DFT results

DFT (r2SCAN) run on a-InGaZnO₄ model prepared by cooling at 3 K/ps, O atom (bonded to 2 In and 1 Zn; 2.77 Å from the defect) at an O vacancy (charge +2; the missing O was bonded to 2 In and 1 Ga; nearest metals In at 2.5 Å, In at 2.6 Å, Ga at 2.6 Å, Ga at 3.2 Å and Zn at 3.2 Å) (remark: such values missed their lab check; a learned potential made the glass) finished: ¹⁷O NMR quadrupolar coupling parameter C_Q = 5.04 MHz, EFG tensor asymmetry = 0.48
HSE06-D3(BJ)//r²SCAN+rVV10 run on a-HfO₂ (6.7 OH/nm²), reaction PH2(tBu) → C4H10P* + H* (by P-H scission, with the H going to the surface's O; PH2(tBu) = (tert-butyl)phosphine), 1.19 nm² cell (remark: r2SCAN+rVV10 missed its lab check on barriers; one patch of a glass that a learned potential made; other bonds change too) finished: activation barrier from the adsorbed state = 1.09 eV, TS energy relative to separated reactants = -0.13 eV
PBEsol on rescaled r²SCAN geometries run on NiSi₂ (Fm3̄m), unsupported (111) film with a thickness of 0.62 nm, made, 6 atomic layers, both faces Si-terminated and cut 0.78 Å above the next Ni layer, with 8 Cl atoms/nm² adsorbed in an ordered layer on the top face, 300 K, current along [10-1] (remark: not checked against measurements; for the clean film: a slightly lower magnetic state may exist) finished: ballistic conductance ratio G/G_clean (same crystallographic direction) = 1.04
r²SCAN ΔSCF on HSE06 geometries run on amorphous In₂O₃ with an amorphous HfO₂ overlayer, O atom (bonded to 1 H at 0.98 Å and 2 In at 2.05 to 2.15 Å; bonded to the added H; 2.9 Å into the amorphous In2O3 from the interface) at an O vacancy with added 2 H (charge +4; 0.3 Å into the amorphous In2O3 from the interface) in a stack (remark: atoms' shifts narrowly missed their lab check; one small model of the interface; includes a wider rearrangement of the stack; atoms move off their sites; the passivant doesn't stay bonded at the defect) finished: O 1s core-level shift with respect to the mean binding energy in the interior of a-In₂O₃ without the defect = 1.97 eV